Calculated properties

Crystal	Space group	System	Theory	Result	expt.
Mo₆KN₉	No. 189	-	r2SCAN	volumetric mass density 5.88 g/cm3; E_hull (compound itself excluded from the hull) 134 meV per atom; crystal binding energy relative to isolated atoms 5.27 eV/atom; DOS at EF 0.41 per eV per atom	-
ilmenite nickel titanium oxide	-	-	HSE06	calculated minimum direct energy gap 4.40 eV; volumetric mass density 5.11 g/cm3; E_hull (compound itself excluded from the hull) 0 meV per atom	density 5 g/cm³ (hexagonal, 298 K)
Sn₂PtSr₃O₉	No. 14	-	r2SCAN	shear modulus G 77 GPa; E-modulus 199 GPa	-
Ba3Si4Se	I4/mcm	-	HSE06	calculated VBM–CBM gap 1.2 eV	-
Re₇Zr₂N₁₄	No. 20	neutral nitrogen vacancy defect (VN), under nitrogen-rich conditions	PBEsol	energy of formation 0.6 eV	-
SrNa₆Br₈	No. 225	rubidium dopant on a strontium site (RbSr)	r²SCAN+rVV10, against HSE06's band edges	depth of the deepest CTL from the closest band edge 1.46 eV; energy of the defect's acceptor level (E_VBM = 0) 1.46 eV; classical carrier capture barrier ΔEb 0.95 eV; acceptor-related emission peak energy 2.45 eV	-
Sr2TiVO6	I4/mmm	-	r²SCAN+U	ΔEf -3.2 eV/atom	-
Al₅NiCo₂Fe₂	No. 160	(0001) facet	RPBE	hydrogen adsorption energy calculated with the RPBE functional -0.73 eV; nitrogen adsorption energy calculated with the RPBE functional -0.04 eV; difference in energy of adsorption (H minus N) at the GGA-RPBE level -0.69 eV	-